First-principles data

With DFT-r2SCAN, we obtain for monoclinic (P21/c) Hf0.5Zr0.5O2 with Se on 3.12% of the anion sites (stress-free, one quasi-random Hf16Zr16O62Se2 cell) (remark: not checked against measurements) an ε_∞ (mean) of 5.04.